Calculated properties

| compound | symmetry | theory | result |
|---|---|---|---|
| VIr2Ni2 | C2/m | DFT (PBEsol) | average volume per atom 12.3 Å^3/atom |
| PdRhIn2 | Fm-3m | DFT-LDA | min. optical phonon freq. at Γ (imag. as negative) 110.4 cm-1 |